Calculated properties

orthorhombic Hf$_{2}$GeSiO$_{8}$ (Cmm2, no. 35), substitutional Er on the Hf site (Er$_{\mathrm{Hf}}$) (site 1 of 2), 1 in 8 / PBEsol / M$_{tot}$ per cell: 3.926 μB / maximum local spin moment: 3.031 μB